First-principles data

We ran DFT-r2SCAN on Rb$_{2}$CuTaSe$_{4}$ [Fddd] and found that its formation energy is -1.14 eV/atom.

When NbPt$_{2}$ [Immm] is calculated with DFT-PBEsol, the formation energy is -0.74 eV/atom.

We ran PET-OMat-S (machine-learned potential) on YHfSb [P4/nmm] and found that its formation energy is -0.73 eV/atom.

We ran BEEF-vdW on orthorhombic CuRhCo12Pd2 [Imm2] (remark: doubtful: it includes the strain energy of another functional's geometry) and found that its formation energy is 0.08 eV/atom.

When Cs$_{2}$K$_{2}$CdP$_{2}$ [R-3m] is calculated with DFT (LDA), the formation energy is -0.38 eV/atom.

When TlTaSe$_{3}$ [Pnma] is calculated with DFT-PBEsol, the formation energy is -0.61 eV/atom.

When LaNiGa$_{3}$ [I-4m2] is calculated with MACE-MPA-0 (machine-learned potential), the formation energy is -0.57 eV/atom.

We ran WC on SrMg$_{5}$Te$_{5}$Se [Cm] (remark: doubtful: it includes the strain energy of another functional's geometry) and found that its formation energy is -1.07 eV/atom.

When SrZnBiH [P3m1] is calculated with DFT-r2SCAN, the formation energy is -0.62 eV/atom.

When Mn$_{5}$Si [P-62m] is calculated with DFT-r2SCAN, the formation energy is 0.22 eV/atom.

When ZrV$_{3}$Mo$_{2}$N$_{6}$ [P3m1] is calculated with revTPSS (remark: doubtful: it includes the strain energy of another functional's geometry), the formation energy is -0.88 eV/atom.

When Nb$_{2}$IrS$_{6}$ [C2/m] is calculated with r2SCAN+D3(BJ), the formation energy is -1.00 eV/atom.

When IrCo$_{3}$Si$_{2}$ [Pmc2$_{1}$] is calculated with DFT-r2SCAN (remark: doubtful: it includes the strain energy of another functional's geometry), the formation energy is -0.38 eV/atom.

We ran DFT-r2SCAN on Y$_{6}$GeTe$_{3}$Se$_{2}$ [C2/m] and found that its formation energy is -1.72 eV/atom.

We ran DFT-HSE06 on V$_{2}$WCr$_{3}$ [Cmmm] (remark: doubtful: it includes the strain energy of another functional's geometry) and found that its formation energy is 0.42 eV/atom.

When Ru$_{4}$AlGe$_{5}$ [Amm2] is calculated with SCAN (remark: doubtful: it includes the strain energy of another functional's geometry), the formation energy is -0.20 eV/atom.